| formula | case | method | remark | Rice-Wang ΔW_sep per solute, most favorable free-surface site on either side of the fracture (< 0 embrittling) [eV] | ΔW_sep per unit area with the solute on its preferred fracture surface, at the most stable site [J m⁻²] | E(solute at its most stable site on either fracture surface) − E(solute on an interstitial site in bulk RhAl) [eV] |
|---|---|---|---|---|---|---|
| H_i at the Σ3 (111)[1-10] STGB in CsCl-type RhAl | one solute atom per 0.61 nm² | r²SCAN | not checked against measurements; the fracture surfaces are metastable | -1.27 | -0.33 | -2.21 |